DFT results

Formula	Case	Method	Remark	V_rel (q = +1, E_F = VBM) [Å³]	Relaxation volume in charge state +1 with the Fermi level at the conduction band minimum [Å³]	∂E^f/∂ε_biax, (001) plane, tensile ε > 0, q = +1, E_F = VBM [meV/%]	Linear coefficient of E_f(ε) for uniaxial stress in the [100] direction, ε > 0 in tension, charge state +1, ε_F at the VBM [meV/%]
4H-carborundum	Mn replacing Si (Mn(Si)), in its lowest form at each charge	DFT-HSE06	not checked against measurements	1.3	1.7	-70	-28